DFT results

We ran HSE06 on the Si_2Ge≡Ge• dangling bond with added F, near the SiO₂/relaxed Si₀.₅Ge₀.₅(001) interface (0.9 Å into the Si0.5Ge0.5 from interface 1) (remark: one site in one model; the passivant doesn't stay bonded at the defect; the defect moves or rebonds away from this site; this method missed its lab check) and found that its isotropic Ge-73 hyperfine coupling of the atom with the most spin (charge state -1) is -180.0 MHz.
We ran HSE06 on a Ge dangling bond with three Ge back-bonds in the near-interface region of Ge(001) covered by SiO₂ (1.0 Å into the Ge from interface 2) (remark: one site in one model; this method missed its lab check) and found that its isotropic Ge-73 hyperfine coupling of the atom with the most spin (charge state 0) is -195.8 MHz.
We ran HSE06 on a germanium vacancy (V_Ge) in the vicinity of the Ge(001)-HfO₂ interface (4.7 Å into the Ge from interface 1, the upper (001) face of Ge against HfO2, at a site bonded to 4 Ge) (remark: one site in one model; this method missed its lab check) and found that its isotropic Ge-73 hyperfine coupling of the atom with the most spin (charge state +1) is -155.7 MHz.
We ran HSE06 on interstitial germanium close to the interface of a HfO₂/SiO₂ bilayer on (001)-oriented Si₀.₇₅Ge₀.₂₅ biaxially strained to the Si lattice constant (0.9 Å into the Si0.75Ge0.25 from interface 4, the lower (001) face of Si0.75Ge0.25 against SiO2, bonded to 3 O at charge +2, bonded to 2 Si at charge -1) (remark: one site in one model; this method missed its lab check) and found that its isotropic Ge-73 hyperfine coupling of the atom with the most spin (charge state -1) is 12.0 MHz.